DFT results

monoclinic Bi4SeTe5 (No. 12) was studied in r2SCAN+D3(BJ), where its mean distance from Bi to its 6 nearest neighbours equals 3.113 Å. orthorhombic Cs2Li4BiSb (No. 25) was studied in r²SCAN, where its mean distance from Bi to its 6 nearest neighbours equals 2.868 Å. Within HSE, orthorhombic K2Li4BiAs (No. 25) is found to have a mean distance from Bi to its 6 nearest neighbours of 2.822 Å. Within r2SCAN+D3(BJ), monoclinic YBi3S4Se2 (No. 6) is found to have a mean distance from Bi to its 6 nearest neighbours of 2.899 Å and a mean distance from Y to its 6 nearest neighbours of 2.817 Å. Within r²SCAN, monoclinic Sc6Bi2SbS3 (No. 12) is found to have a mean distance from Bi to its 6 nearest neighbours of 2.951 Å and a mean distance from Sb to its 6 nearest neighbours of 2.914 Å. Within r2SCAN+D3(BJ), monoclinic BiSbSe3 (No. 10) is found to have a mean distance from Bi to its 6 nearest neighbours of 2.949 Å and a mean distance from Sb to its 6 nearest neighbours of 2.903 Å. Within r²SCAN, monoclinic BiSbGeO5 (No. 8) is found to have a mean distance from Bi to its 6 nearest neighbours of 2.389 Å and a mean distance from Sb to its 6 nearest neighbours of 2.338 Å.